Calculated properties

Formula; Symmetry; Theory; Hole effective mass (harmonic mean over directions) [m_0]
CdZn2O3; Cmc21; SCAN+rVV10; 0.365